Simulation summary

r2SCAN+rVV10 with HSE06 band edges predicts that monolayer InSe on 1T-TaS2 (remark: this method failed a lab check: a barrier's change between two contacts, against spectra) has an electron barrier of 1.05 eV and a hole barrier of 1.36 eV. r2SCAN+rVV10 with HSE06 band edges gives a film of fcc Al(111) on orthorhombic BaSiO3(001), lattice match 2 (remark: this method failed a lab check: a barrier's change between two metals on one substrate) an electron barrier of 1.53 eV and a hole barrier of 4.93 eV.